1. VReS₄ in P6̄m2, hexagonal, biaxially strained by -1.5% in the (0001) plane: LDA DOS within ~0.2 eV of EF 0.766 states/eV per atom
2. BaSrV₂O₆ in P6̄m2, hexagonal: GGA-PBEsol (remark: doubtful) DOS within ~0.2 eV of EF 0.456 states/eV per atom, electron spin polarization in an energy window around EF 74.15 %
3. HfVSi in F4̄3m, cubic: r2SCAN+rVV10 DOS within ~0.2 eV of EF 0.401 states/eV per atom, Fermi-surface average of vF 3.137 10⁵ m/s, electron spin polarization in an energy window around EF 28.69 %, maximum local spin moment 2.886 μ_B
4. CuCo₂InO₄ in C2/m, monoclinic, (001)-plane biaxial strain: +2%, cell clamped out of plane: GGA-PBEsol DOS within ~0.2 eV of EF 0.476 states/eV per atom, mean in-plane normal stress in the tension-positive convention 6.891 GPa
5. ScMnCo in Imma, +3.38% shear strain between [010] and [001]: BLYP (remark: not the ground state) DOS within ~0.2 eV of EF 0.911 states/eV per atom, electron spin polarization in an energy window around EF 4.48 %, maximum local spin moment 0.897 μ_B
6. VReS₃Se in P3m1, trigonal, with the lattice vectors of MoReS₃Se: LDA DOS within ~0.2 eV of EF 0.992 states/eV per atom, maximum local spin moment 0.000 μ_B
7. L12 YPd₃: GGA-PBEsol DOS within ~0.2 eV of EF 0.581 states/eV per atom, Fermi-surface average of vF 4.065 10⁵ m/s
8. Ga₄C in P4̄3m, cubic: PBEsol+D3(BJ) DOS within ~0.2 eV of EF 0.316 states/eV per atom